Simulation summary

Cl at the asymmetric 104° grain boundary (2 -3 5)/(-1 0 -1) in MnP-type NiSi, lowest configuration found in the search, areal density 3.16 solute atoms/nm²
functional: r²SCAN
remark: not checked against measurements; the solute changed the boundary's structure; a lower structure may exist
average segregation energy per solute atom relative to the most stable site in bulk NiSi (negative if bound): -5.07 eV